DFT results

Task: estimate the GGA-PBEsol result for trigonal CdZn5S3Se3 [P3m1, trigonal].
Answer: bulk modulus B_0 68 GPa

Q: What does GGA-PBE give for orthorhombic ordered Sn0.5Ge0.5O2 [Cmmm, orthorhombic]?
A: The lattice constant a is 6.527 Å, the cell parameter along the b axis is 6.645 Å, the cell length c is 3.086 Å, the calculated density is 6.334 g cm⁻³, the average nearest-neighbor distance ⟨d_NN⟩ is 1.952 Å and the mean nearest-neighbour (NN) distance of germanium for a coordination number of 6 is 1.946 Å.

Task: estimate the HSE result for a (100) slab of tetragonal potassium tetrafluorogallate [I-4m2, tetragonal] (7.4 Å slab).
Answer: CBM depth below vacuum 2.92 eV

Task: estimate the MACE-MPA-0 (machine-learned potential) result for a neutral In vacancy in AgCuIn4 [I422] (24-atom cell, from the pure elements).
Answer: formation enthalpy 0.50 eV

Q: What does GGA-PBE give for a (0001) slab of hexagonal titanium carbide [P6_3/mmc, hexagonal] (8.6 Å slab)?
A: The surface energy σ is 1.70 J/m^2.
As measured, TiC (Fm-3m) has a mean surface energy of 1.19 J/m² (polycrystal).

Q: What does HSE give for a (11-20) slab of trigonal TiSi3C4 [P3m1, trigonal] (7.8 Å slab)?
A: The calculated smallest direct gap is 1.521 eV.

Task: estimate the GGA-PBE result for cubic manganese disulfide [Pa-3, cubic].
Answer: total magnetic moment per atom 0.33 μB/atom

Task: estimate the r²SCAN result for the (100) surface of Cs2SnBrCl5 [I4mm] (7.4 Å film) (remark: doubtful: it includes the strain energy of another functional's geometry).
Answer: surface energy σ 0.12 J/m^2